C₁₄H₁₄FNO₂ [P-1, #2] was studied in r2SCAN+rVV10, where its computed band gap equals 4.23 eV.
Cs2Sb4S7 [P21/c] was studied in r2SCAN with spin–orbit coupling, where its energy separation of the spin-split valence bands equals 0.00 meV, its k-linear spin-splitting coefficient of the valence band equals 0.00 eV Å, its conduction band spin-splitting energy equals 0.00 meV and its spin-splitting coefficient α for conduction electrons equals 0.00 eV Å.